Calculated properties

## monoclinic SrCu2Ga (space group C2/m)
r2SCAN results
lattice constant a: 7.384 Å
lattice constant b: 4.260 Å
lattice constant c: 5.817 Å
density: 5.702 g/cm³
mean distance to the nearest neighbour: 2.603 Å
mean distance from Sr to its 14 nearest neighbours: 3.412 Å

## orthorhombic PbSn3Te4 (space group Cmmm)
PET-OMat-S (machine-learned potential) results
lowest optical phonon at the zone centre (negative if imaginary): -35.44 cm⁻¹

## Zn2Ga3InO8 (space group R-3m)
SevenNet-0 (machine-learned potential) results
shear modulus (Hill average): 59.68 GPa
Young's modulus (Hill average): 159.1 GPa
elastic constant C11: 247.1 GPa
elastic constant C12: 118.2 GPa
elastic constant C13: 105.3 GPa
elastic constant C33: 279.3 GPa

## rhombohedral ordered TiNiGe0.5Si0.5 (space group R3m)
PBEsol results
electron effective mass: 0.89 m_e